Computed values

Calculations on InGaAlSb3 (Cm) (space group Cm (form 2) before optimization) with HSE06@PBE yield a calculated direct gap Eg,dir of 0.942 eV.